formula, space group, case, functional, remark, result
Sn3ZrS8, -, sheet, PBEsol, -, CBM effective mass 0.35 m0
monoclinic NiPdCoFe3, #8, "uniaxial [001] strain of +2.4%, laterally clamped", PBEsol, -, average nearest-neighbor distance 2.510 angstrom; shortest bond length from Ni to its first coordination sphere 2.503 angstrom; maximum distance from Ni to its first-shell neighbors 2.700 angstrom
orthorhombic SnGeSi, #44, "uniaxial [100] strain of +3%, laterally clamped", r2SCAN, -, average nearest-neighbor distance 2.528 angstrom; shortest bond length from Ge to its first coordination sphere 2.477 angstrom; maximum distance from Ge to its first-shell neighbors 2.625 angstrom
orthorhombic ordered PbGe0.5Si2.5, #35, -, PBE, -, volume per atom 25.4 Å³/atom
orthorhombic ordered In0.5Ga0.5Te, #23, "biaxially strained by +2% in the (010) plane, cell otherwise fixed", PBE, doubtful: the gap is so narrow that the bands may be crossed or inverted, calculated minimum direct energy gap 0.287 eV
monoclinic BiSbSTe2, #6, -, PBEsol, -, shortest bond length from Sb to its first coordination sphere 2.589 angstrom; maximum distance from Sb to its first-shell neighbors 2.732 angstrom
tetragonal strontium nickel molybdate, #87, uniaxial strain ε = +3% along [100], r2SCAN+rVV10, -, magnetic moment per atom 0.20 μ_B/atom
monoclinic Al4Co, #12, under 10 GPa pressure, LDA, -, a 8.909 angstrom; cell parameter along the b axis 2.674 angstrom; unit-cell edge length c 6.365 angstrom; crystal density 4.313 g/cm^3; average nearest-neighbor distance 2.451 angstrom; avg. NN distance at the Co site (12 neighbors) 2.559 angstrom
tetragonal GeSb2Se4, #119, -, r2SCAN, -, volume per atom 26.1 Å³/atom
Zn2As2O7, C2/m, "+2.4% biaxial strain in the (010) plane, other dimensions held", PBE+D3(BJ), -, calculated bandgap 1.62 eV
zircon-type BTaO4, -, -, PBE0@PBE, -, calculated bandgap 6.31 eV
orthorhombic Al2CuAgNi2, #38, -, PBEsol, -, a 4.024 angstrom; cell parameter along the b axis 5.203 angstrom; unit-cell edge length c 8.552 angstrom; crystal density 6.357 g/cm^3; average nearest-neighbor distance 2.420 angstrom; shortest bond length from Al to its first coordination sphere 2.387 angstrom
Sn2WSiO8, R3m, at 2 GPa, WC, -, directionally averaged hole effective mass (harmonic mean) 2.933 m0
BaHf2O5, C2/m, +1.5% uniaxial strain along [010], PBEsol, -, volume per atom 14.7 Å³/atom
NbWTiVO8, Cm, -, MACE-MPA-0 (machine-learned potential), without LO-TO splitting, highest Γ-point phonon frequency 791 cm-1
orthorhombic Ti2PbSrO6, #25, -, PBEsol, -, E_form -2.82 eV atom⁻¹
L12 lanthanum tristannide, -, -, PBEsol, -, lowest Γ-point phonon frequency excluding acoustic modes (imaginary reported as negative) 59.30 cm-1
tetragonal Al2CuCo, #123, -, PBEsol, doubtful, magnetic moment per atom 0.08 μ_B/atom
monoclinic ordered W0.5Mo0.5N, #12, -, PBEsol, -, shortest bond length from W to its first coordination sphere 2.152 angstrom; maximum distance from W to its first-shell neighbors 2.176 angstrom
trigonal Cr2CaSi2O8, #165, -, r2SCAN, -, magnetic moment per atom 0.00 μ_B/atom
trigonal ordered CdSe0.5Te0.5, #156, under biaxial strain of -1.5% in the (0001) plane, PET-OMat-S (machine-learned potential), -, ΔE vs. the undeformed cell 3.288 meV atom⁻¹; average in-plane stress (σxx + σyy)/2 (tensile > 0) -1.082 GPa
Pb2SeSO6, Pm, -, r2SCANh, -, calculated minimum direct energy gap 4.132 eV
monoclinic GaSc6YN8, #12, -, PBE, -, volume per atom 11.8 Å³/atom
CuPt-ordered GaP0.5As0.5, -, "uniaxial [0001] strain of +3%, laterally clamped", r2SCAN+D3(BJ), -, ΔE vs. the undeformed cell 9.849 meV atom⁻¹; applied uniaxial stress (σ > 0 for tension) 4.864 GPa